- scandium selenide (Sc2Se3) in Fddd, (010) facet, 10.7 Å slab: PET-OMAD-S (machine-learned potential) specific surface energy 0.47 J m-2
- Sc6IrAg5 in Cmmm, (010) surface, 21.4 Å film: HSE06 (remark: doubtful: it includes the strain energy of another functional's geometry) specific surface energy 1.18 J m-2
- (100) GaAl4P2As3 surface in I-4m2, 5.9 Å slab: r²SCAN+rVV10 (remark: doubtful: it includes the strain energy of another functional's geometry) specific surface energy 1.07 J m-2
- (110) SrAsH surface in P2_1/m, 15.8 Å slab: r²SCAN+D3(BJ)+SOC (remark: doubtful: it includes the strain energy of another functional's geometry) specific surface energy 0.49 J m-2
- FeIr5In4 intermetallic in P4/mmm, (101) facet, 11.9 Å slab: PBEsol specific surface energy 1.99 J m-2
- LiNbOsSn intermetallic in F-43m, (110) facet, 13.4 Å slab: LDA (remark: doubtful: it includes the strain energy of another functional's geometry) specific surface energy 2.26 J m-2
- Ni2Si in P4/nmm, (100) surface, 5.1 Å film: LDA (remark: doubtful: it includes the strain energy of another functional's geometry) specific surface energy 2.28 J m-2
- FeCo5Ga4 in P4/mmm, (110) surface, 4.0 Å film: PBEsol specific surface energy 1.96 J m-2
- Hf3Pd5 intermetallic in P4/mmm, (110) facet, 7.2 Å slab: r2SCAN specific surface energy 1.64 J m-2
- Au5Cu4Ge in P4/mmm, (101) surface, 12.2 Å film: vdW-DF (remark: doubtful: it includes the strain energy of another functional's geometry) specific surface energy 1.13 J m-2
- barium magnesium oxide (BaMgO2) in Pnma, (001) facet, 12.0 Å slab: r2SCAN (remark: doubtful: it includes the strain energy of another functional's geometry) specific surface energy 0.93 J m-2
- sodium titanium oxide (Na2TiO3) in C2/c, (001) facet, 7.5 Å slab: HSE06 specific surface energy 0.93 J m-2